Computed values

According to r²SCAN, an O atom (bonded to 3 In; 3.39 Å from the defect) at an O vacancy holding one H (charge +1; as H on metal; the missing O was bonded to 4 In; nearest metals In at 1.9 Å, In at 2.4 Å, In at 2.4 Å, In at 2.8 Å and Zn at 3.5 Å) in amorphous In-Zn oxide (In:Zn = 2:1) (remark: not checked against measurements; a learned potential made the glass; without the cell's charged background, about 0.2 eV higher per unit of positive charge; with the core hole its sign may differ) has an initial-state O 1s core-level shift (CLS) from the mean O binding energy in the defect-free film of -0.13 eV and an initial-state chemical shift of the O 1s XPS binding energy from the same atom's defect-free value of 0.13 eV. At the r²SCAN level, a Zn atom (neighbours O at 1.95, 1.96 and 2.10 Å; H at 1.64 Å; nearest metal Ga at 2.91 Å; 1.64 Å from the defect) at an O vacancy holding one H (charge +1; as H on metal; the missing O was bonded to 2 Ga and 1 Zn; nearest metals Ga at 1.6 Å, Zn at 1.9 Å, Ga at 2.1 Å, Zn at 3.4 Å and Zn at 3.7 Å) in amorphous Ga-Zn oxide (Ga:Zn = 2:1) (remark: not checked against measurements; a learned potential made the glass; without the cell's charged background, about 0.2 eV higher per unit of positive charge; with the core hole its sign may differ) shows an initial-state Zn 1s core-level shift (CLS) from the mean Zn binding energy in the defect-free film of 0.34 eV and an initial-state chemical shift of the Zn 1s XPS binding energy from the same atom's defect-free value of 0.44 eV. According to RPBE//r²SCAN+rVV10, the etch step (*O)2SiF2 + HF(g) → (*O)SiF3 + *OH (HF breaking the Si-O back bond, with a neighbouring group of the surface as the proton's relay; once the site has reacted with 1 HF) on a-SiO2 (1.4 free OH nm⁻²) (at the Si that starts bonded to F at 1.58, F at 1.58, O at 1.59 and O at 1.61 Å, whose 1.61 Å bond breaks, 1.45 nm² cell) (remark: r2SCAN+rVV10 missed its lab check on barriers; a higher saddle may lie on the way; one patch of a glass that a learned potential made; one site of one small amorphous model; other bonds change too; the surface is metastable, as it has a lower form) has an energy barrier from the adsorbed reactants to the transition state of 1.20 eV, an ETS (relative to separated reactants) of 1.25 eV, an Ea (reverse) of 1.91 eV and an overall barrier height (largest energy of any state relative to any preceding state) of 1.25 eV. According to r²SCAN on HSE06 geometries, the complex formed by interstitial H and a Cl atom occupying an O lattice site in m-zirconium oxide (charge +1, spin 1/2, on the O site with 3 Zr at a mean 2.09 Å, about C1 symmetry, nucleus: O with 4 Zr at 2.11 to 2.30 Å, 2.11 Å from the atom with the most spin) (remark: this charge is never the stable one; in a test radical the isotropic part was over 25% off the all-electron value) has a ¹⁷O Fermi contact term of -3.59 MHz and a ¹⁷O anisotropic HFCC A_aniso (A∥ = A_iso + 2A_aniso) of -7.26 MHz. At the r²SCAN+rVV10 level, perovskite BaZrO3 with 2 Ta for Zr and 1 Ba vacancy in 8 formula units (lowest arrangement found, stress-free, space group R-3m, pseudocubic axes a ≤ b ≤ c) (remark: this method missed its lab check) shows a soft-mode frequency along the a axis of 121 cm^-1, a soft-mode frequency along the b axis of 121 cm^-1, a soft-mode wavenumber along c of 121 cm^-1, a fraction of the a-axis ionic permittivity due to the soft mode of 0.25, a soft-mode fraction of the ionic dielectric constant along b of 0.25 and a fractional soft-mode contribution to ε_ion along c of 0.25. According to ωB97M-V//r²SCAN+rVV10, adsorbed F2 on an unsupported WS2 monolayer (coverage 0.72 per nm², intact) (remark: not checked against measurements; at best metastable, as a reacted form is lower in r2SCAN+rVV10) has an energy of adsorption, negative when adsorption is favorable of -0.11 eV. According to PBEsol on r²SCAN+rVV10 geometries, an O vacancy at the 180° domain wall on (010) in polar orthorhombic (Pca2₁) HfO2 (with the tetragonal pattern kept and the polar layers in register, at +1% biaxial strain across the polar axis, charge +2, defect at (0.25, 0.75, 0.25) of the non-polar parent's cell, 3-fold O site, one defect per 53 Å² of wall, wall moving with oxygen staying in its cation tetrahedron) (remark: not checked against measurements; the wall slides freely from some places; uncorrected for its images' field, which can attract the wall) has a highest overall energy barrier for domain-wall motion past the defect in the easier direction of 0.804 eV and an overall activation energy for the domain wall to cross the defect, harder direction of 0.823 eV. According to LAK on r²SCAN geometries, an O atom (bonded to 2 Ga and 2 Zn; 3.52 Å from the defect) at interstitial H (charge -1; as a hydroxyl; nearest metals Zn at 2.5 Å, Ga at 2.5 Å, Zn at 2.6 Å, Zn at 2.7 Å and Zn at 3.0 Å) in non-crystalline Ga-Zn oxide of metal composition Ga:Zn = 1:2 (remark: such values missed their lab check; a learned potential made the glass; metals trap two of the electrons, and in HSE06 such forms are almost never as stable as charge +1; includes a lasting rearrangement of the glass) has an electric quadrupole coupling constant C_Q of the O-17 nucleus of -2.84 MHz. According to HSE06 on r²SCAN geometries, AlAs (F-43m) at 6.25% C occupancy of the As site (1.4×10²¹ C atoms per cm³) (periodic array of neutral dopants, at the undoped r2SCAN lattice, no spin-orbit coupling) (remark: this method missed its lab check) has a hole Drude effective mass of 0.552 m_e and an unscreened plasma energy ħω_p of 1.85 eV. At the harmonic transition-state theory on r²SCAN+rVV10//rev-vdW-DF2 level, CHNH2* → NH2* + CH* on Si-terminated Mo5Si3(110) (remark: the same calculation in rev-vdW-DF2 missed its lab check on barriers) shows a log10 of the rate constant of the forward reaction in s⁻¹ at 200 °C of 5.7, a log10 of the rate constant of the forward reaction in s⁻¹ at 300 °C of 7.1, a log10 of the rate constant of the forward reaction in s⁻¹ at 400 °C of 8.2 and a log10 of the reverse reaction rate per site in s⁻¹ at unit coverages and 300 °C of -3.5. At the rev-vdW-DF2 level, an ordered monolayer of the alcohol C8H18O (R-OH → RO* + H*, R = octyl, H* on a surface anion) on bare MgO(100) (4.55 molecules per nm², 2 per cell) (remark: protons moved, so the layer isn't quite the equation's product) shows a no. of gauche bonds in tails of 0 per cell, a mean count of surface attachment bonds of 1 per molecule and an average length of the bonds between the molecule's oxygen and surface magnesium of 2.08 angstrom. At the r²SCAN level, an O vacancy near the interface of monoclinic ZrO2(001) on amorphous SiO2 (6.2 Å into the amorphous SiO2 from interface 2, at a site bonded to 2 Si) (remark: one site in one model; a metastable level in HSE06; includes a wider rearrangement of the stack; not converged with the cell's size; the same calculation in HSE06 missed its lab check) shows an E(+2/+1) − Ev, m-ZrO2 of 2.45 eV.